Calculated properties

Q: What does MACE-MPA-0 (machine-learned potential) give for α-Ti [P6<sub>3</sub>/mmc] (-1% isotropic strain within the (0001) plane)?
A: The energy relative to the unstrained structure is 2.817 meV per atom and the direction-averaged in-plane stress σ<sub>ip</sub> (positive for tension) is -2.627 GPa.

Task: estimate the SevenNet-0 (machine-learned potential) result for Mn<sub>2</sub>STe [P2<sub>1</sub>/m] (-2.4% strain along [001], no Poisson relaxation).
Answer: energy relative to the unstrained structure 3.291 meV per atom and uniaxial stress σ (positive in tension) -2.163 GPa

Q: What does PET-OMat-S (machine-learned potential) give for Mg<sub>3</sub>ZnO<sub>4</sub> [Pmm2] (-1.5% isotropic strain within the (010) plane)?
A: The energy relative to the unstrained structure is 4.033 meV per atom and the direction-averaged in-plane stress σ<sub>ip</sub> (positive for tension) is -3.866 GPa.

Q: What does PBE give for Sn<sub>4</sub>S<sub>5</sub>SeTe<sub>2</sub> [Cm] (+1.5% isotropic strain within the (010) plane)?
A: The energy relative to the unstrained structure is 1.648 meV per atom and the direction-averaged in-plane stress σ<sub>ip</sub> (positive for tension) is 0.619 GPa.

Task: estimate the SevenNet-l3i5 (machine-learned potential) result for Cu<sub>2</sub>Co<sub>2</sub>AsSb [P4mm] (uniaxial strain ∥ [110]: +0.75%).
Answer: energy relative to the unstrained structure 0.173 meV per atom and uniaxial stress σ (positive in tension) 0.506 GPa

Task: estimate the PBE result for V<sub>6</sub>GaSi [Pm-3] (under biaxial strain of +3% in the (001) plane, other dimensions fixed) (remark: doubtful).
Answer: energy relative to the unstrained structure 27.87 meV per atom

Q: What does PET-OMat-S+D3(BJ) (machine-learned potential) give for TiSi2O6 [C222] (+1% uniaxial strain along [100])?
A: The energy relative to the unstrained structure is 0.518 meV per atom and the uniaxial stress σ (positive in tension) is 1.061 GPa.

Task: estimate the PBE result for SnGeSe2 [R-3m] (+2.4% biaxial strain in the (0001) plane).
Answer: energy relative to the unstrained structure 7.201 meV per atom and direction-averaged in-plane stress σ<sub>ip</sub> (positive for tension) 1.899 GPa

Task: estimate the EAM (force field) result for Fe<sub>3</sub>Co<sub>2</sub> [C2/m] (-1% isotropic strain within the (010) plane).
Answer: energy relative to the unstrained structure 1.042 meV per atom and direction-averaged in-plane stress σ<sub>ip</sub> (positive for tension) -1.434 GPa

Task: estimate the r2SCAN result for Mg<sub>2</sub>CdZn<sub>2</sub>Te<sub>5</sub> [Imm2] (under biaxial strain of +1.5% in the (010) plane, other dimensions fixed).
Answer: energy relative to the unstrained structure 4.330 meV per atom and direction-averaged in-plane stress σ<sub>ip</sub> (positive for tension) 1.401 GPa

Task: estimate the PBEsol result for WMoO6 [P4/n] (+2.4% biaxial strain in the (001) plane, other dimensions held) (remark: doubtful).
Answer: energy relative to the unstrained structure 5.066 meV per atom

Task: estimate the PBE result for ZnTe [F-43m] (+0.8% uniaxial strain along [001]).
Answer: energy relative to the unstrained structure 0.211 meV per atom and uniaxial stress σ (positive in tension) 0.333 GPa

Q: What does PBEsol give for GaIn5N6 [P3m1] (+2.4% uniaxial strain along [0001], other dimensions held)?
A: The energy relative to the unstrained structure is 6.320 meV per atom and the uniaxial stress σ (positive in tension) is 5.862 GPa.

Q: What does rVV10 give for ZrSn<sub>3</sub>Se<sub>8</sub> [P-3m1] (-1.5% isotropic strain within the (0001) plane)?
A: The energy relative to the unstrained structure is 4.216 meV per atom and the direction-averaged in-plane stress σ<sub>ip</sub> (positive for tension) is -1.720 GPa.

Task: estimate the non-SCC DFTB (tight binding) result for wurtzite BN (+1.6% isotropic strain within the (10-10) plane).
Answer: energy relative to the unstrained structure 6.933 meV per atom and direction-averaged in-plane stress σ<sub>ip</sub> (positive for tension) 10.45 GPa

Q: What does PBE give for beta-Si<sub>3</sub>N<sub>4</sub> (uniaxial strain ∥ [0001]: +1%)?
A: The energy relative to the unstrained structure is 1.528 meV per atom and the uniaxial stress σ (positive in tension) is 4.728 GPa.

Q: What does PBEsol give for GaAlO<sub>3</sub> [Cm] (-0.75% isotropic strain within the (100) plane)?
A: The energy relative to the unstrained structure is 1.061 meV per atom and the direction-averaged in-plane stress σ<sub>ip</sub> (positive for tension) is -2.044 GPa.

Task: estimate the SevenNet-l3i5 (machine-learned potential) result for Na<sub>3</sub>PaF<sub>8</sub> [I4/mmm] (uniaxial strain ∥ [001]: +1.2%).
Answer: energy relative to the unstrained structure 0.498 meV per atom and uniaxial stress σ (positive in tension) 0.949 GPa

Q: What does rigid-ion Morse (force field) give for polar orthorhombic ZrO<sub>2</sub> (under biaxial strain of +3% in the (100) plane, other dimensions fixed)?
A: The energy relative to the unstrained structure is 39.01 meV per atom and the direction-averaged in-plane stress σ<sub>ip</sub> (positive for tension) is 16.74 GPa.

Q: What does MEAM (force field) give for MnFeCoNi<sub>5</sub> [Pmm2] (+0.5% isotropic strain within the (001) plane)?
A: The energy relative to the unstrained structure is 0.428 meV per atom and the direction-averaged in-plane stress σ<sub>ip</sub> (positive for tension) is 1.206 GPa.

Q: What does WC give for NbNO [I4<sub>1</sub>md] (uniaxial strain ∥ [110]: +2%)?
A: The energy relative to the unstrained structure is 2.860 meV per atom and the uniaxial stress σ (positive in tension) is 3.560 GPa.

Q: What does GFN1-xTB (tight binding) give for CuPt-ordered GaAlAs2 [R3m] (-3% uniaxial strain along [0001])?
A: The energy relative to the unstrained structure is 6.127 meV per atom and the uniaxial stress σ (positive in tension) is -2.852 GPa.

Q: What does GFN1-xTB (tight binding) give for nevskite (BiSe) (-4.5% isotropic strain within the (0001) plane)?
A: The energy relative to the unstrained structure is 26.14 meV per atom and the direction-averaged in-plane stress σ<sub>ip</sub> (positive for tension) is -3.585 GPa.

Task: estimate the CHGNet 0.3.0 (machine-learned potential) result for Cu [Fm-3m] (under biaxial strain of +1.6% in the (001) plane, other dimensions fixed).
Answer: energy relative to the unstrained structure 6.690 meV per atom and direction-averaged in-plane stress σ<sub>ip</sub> (positive for tension) 4.939 GPa